Computed values

amorphous In-Ga-Zn oxide (In:Ga:Zn = 1:1:2), O atom (of those within 4 Å) whose 1s level changes most at an O vacancy (charge 0); LAK with a full core hole on r²SCAN geometries (remark: such values missed their lab check; a learned potential made the glass; some sites may ionize in a larger cell; some sites aren't minima in HSE06; some sites include a lasting rearrangement of the glass); SD (1σ) of the shift in O K-edge XANES centroid energy over 32 sites 0.23 eV; shift of the intensity-weighted mean energy of the oxygen K-edge absorption from the same atom's defect-free value, averaged across the 4 sites where the absorber is bound to 2 Ga and 1 Zn 0.22 eV; shift of the intensity-weighted mean energy of the oxygen K-edge absorption from the same atom's defect-free value, averaged across the 3 sites where the absorber is bound to 1 Ga and 3 Zn -0.14 eV; centroid shift of the O K-edge X-ray absorption, same atom with versus without the defect, mean over 3 sites bonded to 1 In, 1 Ga and 1 Zn 0.15 eV; centroid shift of the O K-edge X-ray absorption, same atom with versus without the defect, mean over 7 sites bonded to 1 In, 1 Ga and 2 Zn -0.11 eV; shift of the intensity-weighted mean energy of the oxygen K-edge absorption from the same atom's defect-free value, averaged across the 3 sites where the absorber is bound to 1 In and 3 Zn 0.08 eV